DFT results

| compound | symmetry | case | functional | binding energy of the lowest direct exciton [eV] | energy of the lowest bright exciton [eV] | reflectance at 589 nm [%] | refractive index at 589 nm |
|---|---|---|---|---|---|---|---|
| ZnO2 | Pa-3 | +1% uniaxial strain along [110] | HSE06+BSE | 1.316 | 3.197 | 10.31 | 1.946 |